crystal, case, theory, remark, zero-point energy change upon adsorption prior to reaction [eV]
Si(111) with one F bonded to every outermost Si atom, "etch step (*Si)SiF3 + F2(g) → *SiF + SiF4(g) (F2 breaking the last Si-Si back bond; once the site has reacted with 2 F2), 1.15 nm² cell", r2SCAN+rVV10, an adsorbed atom starts beneath the surface, 0.02